crystal & system & theory & remark & result \\
\hline
GaS multilayer of 4 layers with stacking sequence AbbA, BccB, CbbC, BaaB & stacking order: bottom → top, anions: uppercase & rev-vdW-DF2 & not checked against measurements & mean electrostatic potential at layer 2's atoms minus layer 1's (from the bottom) -7.8 mV; mean electrostatic potential at layer 3's atoms minus layer 2's (from the bottom) 0.2 mV; mean electrostatic potential at layer 4's atoms minus layer 3's (from the bottom) -26.2 mV \\
stack of 6 MoS$_{2}$ monolayers in AbA BcB CaC BcB AbA BcB order & stacking order: bottom → top, anions: uppercase & rev-vdW-DF2 & not checked against measurements & mean electrostatic potential at layer 2's atoms minus layer 1's (from the bottom) -53.1 mV; mean electrostatic potential at layer 3's atoms minus layer 2's (from the bottom) -61.6 mV; mean electrostatic potential at layer 4's atoms minus layer 3's (from the bottom) 61.7 mV; mean electrostatic potential at layer 5's atoms minus layer 4's (from the bottom) 62.2 mV; mean electrostatic potential at layer 6's atoms minus layer 5's (from the bottom) -70.5 mV \\
6-layer WS$_{2}$ slab with layer registry AbA BcB CaC AbA CaC AbA, anions in capitals & stacking order: bottom → top, anions: uppercase & rev-vdW-DF2 & not checked against measurements & mean electrostatic potential at layer 2's atoms minus layer 1's (from the bottom) -52.2 mV; mean electrostatic potential at layer 3's atoms minus layer 2's (from the bottom) -61.0 mV; mean electrostatic potential at layer 4's atoms minus layer 3's (from the bottom) -60.2 mV; mean electrostatic potential at layer 5's atoms minus layer 4's (from the bottom) 59.8 mV; mean electrostatic potential at layer 6's atoms minus layer 5's (from the bottom) -68.4 mV \\